DFT results

Compound, Case, Functional, Remark, Result
gas-phase reaction TiCp(OMe)3 + NH3 → Ti(NH2)(OMe)3 + CpH, -, ωB97M(2)//PBE0-D3(BJ), not checked against measurements; the barrier from the reactants' complex may be much higher, "ΔH‡ (298 K), one step, relative to separated reactants 132.5 kJ/mol"
gas-phase addition of NH₃ to MoO₂I₂ to form MoO(NH₂)(OH)I₂, -, CCSD(T)//ωB97X-D3(BJ), "not checked against measurements; its basis overbinds saddles with such heavy atoms, so the barrier is probably too low", 298 K activation enthalpy for the singlet channel measured from the separated-reactant asymptote 103.0 kJ/mol
reaction of Co(CH₂CHCH₂)(CO)₃ with HCOOH to form Co(HCOO)(CO)₃ and CH₃CHCH₂ in the gas phase, -, PBE0-D3(BJ)//ωB97X-D3(BJ), the same calculation in ωB97M-V missed its lab check on activation energies, 298 K activation enthalpy for the singlet channel measured from the separated-reactant asymptote 109.0 kJ/mol
gas-phase reaction MoOF4 + Si(OH)(CH3)(OSiH3)2 → Mo(OSi(CH3)(OSiH3)2)(OH)F4, second reactant: a molecular model of a silanol beside a methyl; surface modeled: a low-k organosilicate, ωB97M-V//ωB97X-D3(BJ), not checked against measurements, 298 K activation enthalpy for the singlet channel measured from the separated-reactant asymptote 82.5 kJ/mol
gas-phase addition of H₂ to VOCl₃ to form VH(OH)Cl₃, -, CCSD(T)//ωB97X-D3(BJ), "not checked against measurements; its basis overbinds saddles with such heavy atoms, so the barrier is probably too low", 298 K activation enthalpy for the singlet channel measured from the separated-reactant asymptote 201.0 kJ/mol
gas-phase reaction Si(nBu)F3 → SiHF3 + C4H8, C4H8: 1-butene, ωB97M-V//PBE0-D3(BJ), not checked against measurements, enthalpy of activation at 298 K (one step) 324.0 kJ/mol; Gibbs free energy of activation at 298 K and 1 bar (one step) 326 kJ/mol; Gibbs free energy of activation at 500 K and 1 bar (one step) 326 kJ/mol; Gibbs free energy of activation at 700 K and 1 bar (one step) 327 kJ/mol
gas-phase reaction MoOCl4 + SiH(OSiH3)3 → MoH(O)Cl3 + SiCl(OSiH3)3, second reactant: a molecular model of a hydride; surface modeled: silica, r2SCAN-D4//ωB97X-D3(BJ), "not checked against measurements; part of the path wasn't followed, so the barrier may be higher", 298 K activation enthalpy for the singlet channel measured from the separated-reactant asymptote 60.2 kJ/mol
reaction of TaCl₅ with HCOOH to form Ta(HCOO)Cl₄ and HCl in the gas phase, -, r2SCAN-D4//ωB97X-D3(BJ), the same calculation in ωB97M-V missed its lab check on activation energies, 298 K activation enthalpy for the singlet channel measured from the separated-reactant asymptote -1.3 kJ/mol
the gas-phase reaction AlH2(iPr-amd) → AlH(CH3CH(CH3)NC(CH2)NCH(CH3)CH3) + H2, "iPr-amd: N,N'-diisopropylacetamidinate", PBE0-D3(BJ), the same calculation in ωB97M-V missed its lab check on main-group barriers, activation enthalpy at 298 K (one step) 202.0 kJ/mol; ΔS‡ at 298 K and 1 bar for one step -36 J/(mol K)
gas-phase ligand-exchange reaction SiHCl₃ + SiH₂I₂ → SiCl₃I + SiH₃I, -, CCSD(T)//ωB97X-D3(BJ), "not checked against measurements; its basis overbinds saddles with such heavy atoms, so the barrier is probably too low", 298 K activation enthalpy for the singlet channel measured from the separated-reactant asymptote 204.1 kJ/mol
gas-phase reaction TeH(NEt2) → TeH(NHEt) + C2H4, -, r2SCAN-D4//PBE0-D3(BJ), not checked against measurements, enthalpy of activation at 298 K (one step) 229.9 kJ/mol
the gas-phase reaction Ti(NEt2)4 + H2S → Ti(NEt2)3(SH) + HNEt2, -, ωB97M-V//PBE0-D3(BJ), not checked against measurements; the barrier from the reactants' complex may be much higher, "ΔH‡ (298 K), one step, relative to separated reactants 5.9 kJ/mol; activation Gibbs energy ΔG‡ at 298 K and 1 bar for a single step, with separated reactants as the zero of energy 57 kJ/mol; activation Gibbs energy ΔG‡ at 500 K and 1 bar for a single step, with separated reactants as the zero of energy 91 kJ/mol; activation Gibbs energy ΔG‡ at 700 K and 1 bar for a single step, with separated reactants as the zero of energy 124 kJ/mol"
gas-phase reaction SiH3(NCO) → SiH2 + HNCO, -, PBE0-D3(BJ), not checked against measurements; the saddle lies below the separated products, "enthalpy of activation at 298 K (one step) 314.1 kJ/mol; Δ‡S (one step, 298 K, 1 bar) 2 J/(mol K)"
the gas-phase reaction PH2(OEt) → PH + EtOH, -, CCSD(T)//PBE0-D3(BJ), not checked against measurements; the products need a change of spin, enthalpy of activation at 298 K (one step) 265.3 kJ/mol
gas-phase reaction MoCl5 + Si(OCH3)(OSiH3)3 → Mo(OSi(OSiH3)3)Cl4 + CH3Cl, second reactant: a molecular model of a methoxy group; surface modeled: silica, PW6B95-D3(BJ)//ωB97X-D3(BJ), not checked against measurements, "ΔH‡ (298 K, doublet path, vs. separated reactants) 132.5 kJ/mol"
gas-phase reaction Al(CH2CHCH2)(CH3)2 → Al(CH2CHCH)(CH3) + CH4, -, rev-vdW-DF2//PBE0-D3(BJ), the same calculation in ωB97M-V missed its lab check on main-group barriers, activation enthalpy at 298 K (one step) 186.1 kJ/mol
the gas-phase reaction Al(EtCp)I2 → AlHI2 + cyclo[C(CHCH3)CHCHCHCH], -, PBE0-D3(BJ), "the same calculation in ωB97M-V missed its lab check on main-group barriers; the saddle lies below the separated products; a bond opens before this saddle, over an unknown barrier", activation enthalpy at 298 K (one step) 182.0 kJ/mol; ΔS‡ at 298 K and 1 bar for one step -4 J/(mol K)
the gas-phase reaction AsH2(NEtMe) → AsH3 + MeN=CHMe, -, ωB97M(2)//ωB97M-V, not checked against measurements, enthalpy of activation at 298 K (one step) 268.9 kJ/mol
gas-phase reaction Si(OiPr)4 + HF → SiF(OiPr)3 + iPrOH, -, ωB97M-V//PBE0-D3(BJ), not checked against measurements; the barrier from the reactants' complex may be much higher, "ΔH‡ (298 K), one step, relative to separated reactants 48.1 kJ/mol; activation Gibbs energy ΔG‡ at 298 K and 1 bar for a single step, with separated reactants as the zero of energy 93 kJ/mol; activation Gibbs energy ΔG‡ at 500 K and 1 bar for a single step, with separated reactants as the zero of energy 123 kJ/mol; activation Gibbs energy ΔG‡ at 700 K and 1 bar for a single step, with separated reactants as the zero of energy 153 kJ/mol"
the gas-phase protolysis Ir(acac)(CO)2 + CH3OH → Ir(CH3O)(CO)2 + Hacac, "Hacac: acetylacetone (enol), acac: acetylacetonate", r2SCAN-D4//ωB97X-D3(BJ), the same calculation in ωB97M-V missed its lab check on activation energies; the saddle lies below the separated products, 298 K activation enthalpy for the singlet channel measured from the separated-reactant asymptote 53.3 kJ/mol
the gas-phase reaction BMe2(iPr) → BHMe2 + propene, -, r2SCAN-D4//PBE0-D3(BJ), the same calculation in ωB97M-V missed its lab check, enthalpy of activation at 298 K (one step) 126.0 kJ/mol
gas-phase reaction PtMe2(cod) + H2O → PtMe(OH)(cod) + CH4, "cod: 1,5-cyclooctadiene", ωB97M-V//PBE0-D3(BJ), not checked against measurements; the barrier from the reactants' complex may be much higher, "ΔH‡ (298 K), one step, relative to separated reactants 131.0 kJ/mol; activation Gibbs energy ΔG‡ at 298 K and 1 bar for a single step, with separated reactants as the zero of energy 177 kJ/mol; activation Gibbs energy ΔG‡ at 500 K and 1 bar for a single step, with separated reactants as the zero of energy 209 kJ/mol; activation Gibbs energy ΔG‡ at 700 K and 1 bar for a single step, with separated reactants as the zero of energy 241 kJ/mol"
the gas-phase reaction Si(CH3)3(NHSi(CH3)3) + Si(OH)(OSiH3)3 → Si(OH)(CH3)3 + Si(CH3)3(NHSi(OSiH3)3), second reactant: a molecular model of a lone silanol; surface modeled: silica, PBE0-D3(BJ)//ωB97X-D3(BJ), not checked against measurements, 298 K activation enthalpy for the singlet channel measured from the separated-reactant asymptote 83.0 kJ/mol
the gas-phase reaction Y(NiPr2)3 → YH(NiPr2)2 + iPrN=CMe2, -, ωB97M(2)//PBE0-D3(BJ), not checked against measurements; the saddle lies below the separated products, enthalpy of activation at 298 K (one step) 95.9 kJ/mol